Simulation summary

HSE06 hybrid DFT run on Ga dangling bond (backed by three N) with added F near the interface of SiO2 on the polar faces of Al0.25Ga0.75N, interface 1: metal-face Al₀.₂₅Ga₀.₇₅N(0001)/SiO₂, 0.5 Å into Al₀.₂₅Ga₀.₇₅N (remark: one site in one model; the passivant doesn't stay bonded at the defect; the defect moves or rebonds away from this site) finished: net spin moment (charge state -1) = 1 μB, length of the F atom's shortest bond, to Al (charge state -1) = 1.663 Å, intrinsic atomic orbital (IAO) charge of the F atom (charge state -1) = -0.57 e, largest Hirshfeld spin of one atom, on Ga (charge state -1) = 0.52 μB
HSE06+D3(BJ)//r²SCAN+rVV10 run on a 6-atom Cu cluster on α-cristobalite SiO2(101) with 2.4 OSiMe3 and 2.4 OH per nm², lowest form found, unreacted with the surface (remark: the same calculation in r2SCAN+rVV10 missed its lab check; may include a change of the surface itself; an atom lies within the surface) finished: binding energy per atom against free atoms (positive if bound) = 1.98 eV, energy to split into adsorbed clusters of 4 and 2 atoms = 1.56 eV
r2SCAN meta-GGA run on low-density non-crystalline InGaZnO₄ (mass density 4.75 g/cm³), O atom (bonded to 3 Ga at 1.84 to 1.92 Å), undefected host, quenched structure no. 7 (remark: such values missed their lab check; a learned potential made the glass) finished: quadrupole coupling C_Q of ¹⁷O = 5.65 MHz, field-gradient asymmetry η = 0.36
r²SCAN ΔSCF on r²SCAN+rVV10 geometries run on bare Mo(110), Cl atom (in Cl3Si; bonded to Si, and to Mo of the surface) of the adsorbed product of the step SiCl4 → SiCl3* + Cl*, coverage 0.89 per nm² (remark: not checked against measurements; the product may have lower forms) finished: core-level Cl 2p3/2 binding-energy shift (relative to Cl bonded to Si in gaseous SiCl4, after adding the adsorbate-free surface's work function) = -2.71 eV, initial-state part of the Cl 2p3/2 shift (relative to Cl bonded to Si in gaseous SiCl4, after adding the adsorbate-free surface's work function) = 0.22 eV, final-state (screening) part of the Cl 2p3/2 shift (relative to Cl bonded to Si in gaseous SiCl4, after adding the adsorbate-free surface's work function) = -2.93 eV